Hf0.5Zr0.5O2 (polar orthorhombic Pca2₁) doped with Sc on 12.5% of the cation sublattice and charge-balanced by vacancies on 3.12% of O sites, biaxially strained (0%) (001) film, single Hf14Zr14Sc4O62 SQS, coherent polarization reversal, O-crossing path through Pbcm (cation planes traversed) by DFT-r2SCAN (remark: not checked against measurements) → ΔE(reversed − initial), same dopant site occupancy 13.9 meV per formula unit, spontaneous polarisation along c, taken as half the switched charge 73.2 μC/cm2
α-quartz O2Si (space group #154), vacancy on the Si sublattice neighboring S incorporated on the O sublattice, most stable geometry for each charge state by DFT-r2SCAN (remark: depends on the cell's size; not checked against measurements) → lowest principal value of the defect elastic dipole, q = -2, Fermi energy at the valence-band maximum (expansion positive) -10.9 eV, intermediate principal value of the force dipole tensor (elastic dipole, positive for dilation of the crystal) in the -2 charge state, EF at the valence band top 3.8 eV, highest elastic dipole principal value for the defect with charge -2, Fermi level at the top of the valence band (expansion positive) 7.5 eV
additional Ar atom in a-Ti35Si22N43, in one cell, at the most stable site, with nearby atoms Ti 2.83, N 2.90, N 2.91, N 3.03, Ti 3.15, N 3.21, Si 3.25, Ti 3.46 Å away, without zero-point energy by RPBE on rescaled r2SCAN geometries (remark: not checked against measurements; a learned potential made the glass) → E_sol per atom at the most stable site, Ar gas reference 1.34 eV
θ-TaN(0001), with a full layer of NH in the places of the next N, reaction N-H* + MoO2Cl2 → N-MoO2Cl* + HCl (first ligand exchange), 0.89 nm² cell by transition-state theory on RPBE//r2SCAN+rVV10 (remark: r2SCAN+rVV10 missed its lab check on barriers; a higher saddle may lie on the way; a lower path may exist; its electronic state is in doubt) → log10 of the rate in s⁻¹ per unoccupied site for gas-phase reactant at 1 Torr crossing the barrier at 100 °C -22.4, log10 of the rate in s⁻¹ per unoccupied site for gas-phase reactant at 1 Torr crossing the barrier at 200 °C -17.7, log10 of the rate in s⁻¹ per unoccupied site for gas-phase reactant at 1 Torr crossing the barrier at 300 °C -14.5, log10 of the rate in s⁻¹ per unoccupied site for gas-phase reactant at 1 Torr crossing the barrier at 400 °C -12.3
formation of OH* and H* from H2O* on the Rh(111) slab with EtCp preadsorbed at a surface density of 1.9 nm⁻², surface cell area 1.57 nm² by r2SCAN+rVV10//rev-vdW-DF2 (remark: the same calculation in rev-vdW-DF2 missed its lab check on clean surfaces' barriers; the slab's lower magnetic state isn't used; it binds differently on the clean surface; the clean surface's cell may differ in width) → ETS(covered) − ETS(clean), both relative to the gas phase -0.12 eV
gaseous AlMe2(OEt), name: ethoxodimethylaluminium by binary-encounter-Bethe (BEB) theory on G0W0 levels//ωB97X-D3(BJ) (remark: not checked against measurements) → σ_ion (total, electron impact, 100 eV) 16.7 Å², σ_ion (total, electron impact, 200 eV) 13.1 Å², σ_ion (total, electron impact, 500 eV) 7.64 Å², σ_ion (total, electron impact, 1000 eV) 4.61 Å²
Si2N2O (space group Cmc21), N on O's site next to O on N's site, charge +1, spin 1/2, about C1 symmetry, nucleus: Si with 4 N at 1.70 to 1.72 Å, 1.7 Å from the atom with the most spin by DD-PBE0 on HSE06 geometries → site spin magnetisation (Voronoi-cell integration) -0.001 electrons
ordered Mg0.75Cd0.25Te (space group #215), Au incorporated on the Mg sublattice, alloy with an ordered atomic arrangement by DFT-HSE06 → emission FWHM at 300 K for electron capture in charge state 0 0.27 eV
amorphous In-Ga-Zn-O (In:Ga:Zn = 5:1:3), Zn atom (neighbours O at 1.90, 1.91, 2.02 and 2.04 Å; nearest metal Zn at 2.86 Å; 2.56 Å from the defect) at interstitial H (charge +1; as a hydroxyl; nearest metals Zn at 2.3 Å, Zn at 2.4 Å, Zn at 2.6 Å, In at 2.8 Å and Zn at 3.0 Å) by LAK ΔSCF on r2SCAN geometries (remark: not checked against measurements; a learned potential made the glass; without the cell's charged background, about 0.2 eV higher per unit of positive charge) → XPS chemical shift ΔEb of the Zn 2p level relative to its mean in the defect-free film 0.23 eV
AlHf (space group #63), vacancy on the Hf sublattice neighboring C in an interstitial position by PBEsol + defect scattering theory (remark: not checked against measurements; only metastable, as the same atoms are lower as a pair) → Δρ0,avg/c in the dilute limit 50.2 μΩ cm per at.%
PbTiO3(001) thin-film capacitor (polar tetragonal P4mm phase) with VN(001) electrodes at zero bias (short circuit), 16 cation planes thick, ending in TiO2 below and PbO above, rock-salt VN strained to fit the film, abrupt single-domain model, polarized away from the top interface by RPBE on r2SCAN+rVV10 geometries (remark: the same calculation in HSE06 missed its lab check; the electrode is strained by up to 5.3%; sensitive to the k-mesh; carriers spilled into the film in r2SCAN+rVV10, so barriers and fields reflect a pinned band edge, not the interface) → n-type SBH (polarization away from the interface) -0.17 eV, EC − EF at the interface that the polarisation points towards -0.25 eV, hole injection barrier at the electrode from which the polarization points away 1.91 eV, φBp at the interface where P points from the film into the electrode 2.00 eV
pristine Ti(0001), ordered monolayer of the thiol C12H26S (R-SH → RS* + ½ H2, R = dodecyl) by BEEF-vdW on rev-vdW-DF2 geometries (remark: not checked against measurements; r2SCAN+rVV10's magnetism here may be an artefact; a small difference, which magnifies errors; at one density or more, without spin, though the layer may be magnetic) → differential reaction energy per molecule from 3.85 to 4.49 molecules/nm² (negative = favorable) -3.2 eV, differential reaction energy per molecule from 4.49 to 5.39 molecules/nm² (negative = favorable) -2.2 eV
polar orthorhombic (Pca21) HfO2 with Er on 6.25% of the cation sites and compensating vacancies on 1.56% of the O sites, (111) film at -2% biaxial strain, one quasi-random Hf30Er2O63 cell, uniform polarization reversal with oxygen crossing the cation planes, through Pbcm by DFT-PBEsol (remark: the same calculation in r2SCAN+rVV10 missed its lab check; real films switch at far lower fields) → Ec (intrinsic, max. path slope, forward) 17.7 MV/cm, intrinsic switching field from the maximum slope of the energy path, backward 16.9 MV/cm
Hf0.5Zr0.5O2 (polar orthorhombic Pca2₁) doped with Tm on 12.5% of the cation sublattice and charge-balanced by vacancies on 3.12% of O sites, at zero stress, single quasirandom Hf14Zr14Tm4O62 supercell without domain walls, tensor axes: 1 long axis, 3 along P (P = 0 in fluorite) by DFT-r2SCAN (remark: not checked against measurements) → piezoelectric charge coefficient (d31) 1.5 pm/V, piezoelectric charge coefficient (d32) -3.2 pm/V, piezoelectric charge coefficient (d15) 3.0 pm/V, piezoelectric charge coefficient (d24) 9.8 pm/V
zinc-blende CdTe (space group F-43m), Li on Cd's site by r2SCAN+rVV10 with HSE06 band edges + a hydrogenic model with r2SCAN's band mass (remark: spin-orbit coupling matters here, and is left out; this method missed its lab check) → (1-/0) thermodynamic transition level above the valence band edge 0.07 eV, (1-/0) thermodynamic transition level below the conduction band edge 1.50 eV; vs experiment: CdTe (F-43m): defect level above the valence band = 58 meV (for Li, acceptor, Cd site, photoluminescence), defect level above the valence band = 57.8 meV (for Li, acceptor, substitutional, photoluminescence)
Hf(cyclo[C(CH2)CHCHCHCH]) adsorbed on Hf/N-terminated HfN(100) by optB88-vdW//rev-vdW-DF2 (remark: the same calculation in rev-vdW-DF2 missed its lab check) → formation energy relative to Hf(s), CH4(g) and H2(g) 5.51 eV